orthorhombic BeMgO2 (Pna2_1) by r2SCAN -> vibrational contribution to the free energy at 50 K 93 meV atom⁻¹, vibrational contribution to the free energy at 100 K 93 meV atom⁻¹, vibrational contribution to the free energy at 200 K 89 meV atom⁻¹, vibrational contribution to the free energy at 298 K 80 meV atom⁻¹, vibrational contribution to the free energy at 600 K 23 meV atom⁻¹, vibrational contribution to the free energy at 1000 K -106 meV atom⁻¹
triclinic Ag2BaSe3SnTe (P1) by r2SCAN+rVV10 and r2SCAN (remark: signs depend on the cell's orientation) -> piezoelectric coefficient d31 1.5 pC/N, piezoelectric coefficient d32 -5.9 pC/N, piezoelectric coefficient d33 2.7 pC/N, piezoelectric coefficient d34 -17.9 pC/N, piezoelectric coefficient d35 8.9 pC/N, piezoelectric coefficient d36 -16.3 pC/N
B2 PbTe by r2SCAN+rVV10 -> calculated fundamental gap including spin–orbit effects 0.00 eV [experiment: PbTe (phase not stated): band gap 0.32 eV (300 K, conduction band minimum at L)]
C49 HfSi2 (Cmcm), at 300 K by r2SCAN (remark: metallic, and in good metals electrons carry most of the heat; the lattice part leaves out scattering by electrons, so may be too high) -> electron thermal conductivity k_e at room temperature (WF law) 44 W/(m·K), κ_ph 21 W/(m·K), lattice thermal conductivity without isotope scattering 21 W/(m·K), κ_ph with boundary scattering for 100 nm grains 12 W/(m·K), lattice heat diffusivity 9.3 mm²/s, isochoric volumetric heat capacity 2.25 MJ/(m³ K), heat-capacity-weighted phonon–phonon linewidth in per cent of frequency 0.89 [experiment: thermal conductivity 18 W/(m K) (298 K)]
half-Heusler CoGeV, evaluated at temperature T = 600 K by r2SCAN -> median heat-carrier MFP 28 nm, median phonon group velocity (heat-carrying modes) 3.5 km/s, median lifetime of the phonons responsible for heat conduction 6.4 ps
Ag2MgGeS4 (Pmn21) by r2SCAN + SOC -> σ/τ (undoped, 900 K) 0.00054 ×10¹⁸ per Ω m s
cubic double perovskite GaO6SbSr2, electron carriers by r2SCAN + SOC -> thermopower at 600 K for a doping level of 1e+18 cm⁻³ -396 uV/K, thermopower at 600 K for a doping level of 1e+19 cm⁻³ -206 uV/K, thermopower at 600 K for a doping level of 1e+20 cm⁻³ -67 uV/K
Ba3Cu2O5 (Immm) by r2SCAN -> minimum copper–oxygen bond distance d_min 1.93 angstrom, minimum barium–oxygen bond distance d_min 2.67 angstrom
triclinic AgCa2F6 (P-1) by r2SCAN -> mean Ag on-site force constant 197 N/m, mean Ca on-site force constant 136 N/m, mean F on-site force constant 90 N/m
RbAgSe4 (P212121) by r2SCAN+rVV10 -> √⟨u_a²⟩ of Rb at 298 K 0.171 angstrom, root mean square displacement (RMSD) of Rb along the crystallographic b axis at 298 K 0.182 angstrom, Rb c-axis RMS displacement at 298 K 0.157 angstrom, √⟨u_a²⟩ of Ag at 298 K 0.135 angstrom, root mean square displacement (RMSD) of Ag along the crystallographic b axis at 298 K 0.174 angstrom, Ag c-axis RMS displacement at 298 K 0.188 angstrom
tetragonal FePdSb2Zr2 (I-42d), evaluated at temperature T = 300 K by r2SCAN -> cutoff frequency for 50% of the phonon heat transport in 100 nm grains 84 1/cm, cutoff frequency for 90% of the phonon heat transport in 100 nm grains 172 1/cm
trigonal AlLaO6W (P312), electron carriers by HSE06 + SOC -> thermopower at 600 K for a doping level of 1e+18 cm⁻³ -624 uV/K, thermopower at 600 K for a doping level of 1e+19 cm⁻³ -426 uV/K, thermopower at 600 K for a doping level of 1e+20 cm⁻³ -235 uV/K, thermopower at 600 K for a doping level of 1e+21 cm⁻³ -85 uV/K
Ca2RhTaO6 (P21/c), holes by HSE06 + SOC -> thermopower at 900 K for a doping level of 1e+18 cm⁻³ 843 uV/K, thermopower at 900 K for a doping level of 1e+19 cm⁻³ 644 uV/K, thermopower at 900 K for a doping level of 1e+20 cm⁻³ 446 uV/K, thermopower at 900 K for a doping level of 1e+21 cm⁻³ 249 uV/K
rhombohedral Tm(HCO2)3 (R3m), electron carriers by HSE06 -> thermopower at 900 K for a doping level of 1e+18 cm⁻³ -725 uV/K, thermopower at 900 K for a doping level of 1e+19 cm⁻³ -527 uV/K, thermopower at 900 K for a doping level of 1e+20 cm⁻³ -331 uV/K, thermopower at 900 K for a doping level of 1e+21 cm⁻³ -151 uV/K
orthorhombic N5NbSr5 (Pbcm), evaluated at temperature T = 300 K by r2SCAN -> third- to second-order force ratio F_3/F_2 in percent at classical thermal displacements 15, percent of heat-carrying phonon scattering due to four-phonon processes 6, coherence contribution to lattice thermal conductivity in percent 17
tetragonal Cl2LaO2U (P4mm), evaluated at temperature T = 300 K by r2SCAN+U -> phonon frequency below which 50% of the heat is carried 66 1/cm, phonon frequency below which 90% of the heat is carried 348 1/cm
rhombohedral C3Hf4 (R-3m) by r2SCAN -> Hf phonon band center 149 1/cm, C phonon band center 565 1/cm
monoclinic Al2MgSe2Te2 (C2) by r2SCAN+rVV10 and r2SCAN (remark: signs depend on the cell's orientation) -> piezoelectric matrix element e34 (stress-charge form) -0.11 C/m2, piezoelectric matrix element e36 (stress-charge form) 0.02 C/m2
tetragonal AlCoGaO4 (P4_1) by r2SCAN+U and HSE06 -> max. polar LO freq. 773 1/cm
GaSe (P-6m2), at 300 K by r2SCAN+rVV10 -> median heat-carrier MFP 140 nm, median phonon group velocity (heat-carrying modes) 2.1 km/s, median lifetime of the phonons responsible for heat conduction 47 ps
trigonal Hf2S3Se (P-3m1), evaluated at temperature T = 300 K by r2SCAN+rVV10 -> κ_ph 9.1 W/(m·K), lattice thermal conductivity without isotope scattering 9.1 W/(m·K), κ_ph with boundary scattering for 100 nm grains 4.5 W/(m·K), lattice heat diffusivity 5.5 mm²/s, isochoric volumetric heat capacity 1.64 MJ/(m³ K), heat-capacity-weighted phonon–phonon linewidth in per cent of frequency 2.8
monoclinic AgO5SnV (C2/c), electron carriers by HSE06 + SOC -> (PF/τ)_max (300 K) 4.7 ×10¹⁰ W/(m K² s), (PF/τ)_max (600 K) 13 ×10¹⁰ W/(m K² s), (PF/τ)_max (900 K) 20 ×10¹⁰ W/(m K² s)
orthorhombic Bi6Ca4O13 (Amm2) by r2SCAN -> formation energy relative to the convex hull 4 meV atom⁻¹, cohesion energy 4.55 eV atom⁻¹, ρ 7.19 g/cm^3, formation enthalpy with spin-orbit coupling -1.885 eV atom⁻¹
monoclinic LaSe6Y3 (P2_1/m), evaluated at temperature T = 300 K by r2SCAN+rVV10 -> lattice thermal conductivity along the a axis 1.9 W/(m·K), b-direction phonon thermal conductivity k_ph 3.5 W/(m·K), c-axis phonon thermal conductivity k_ph 2.4 W/(m·K)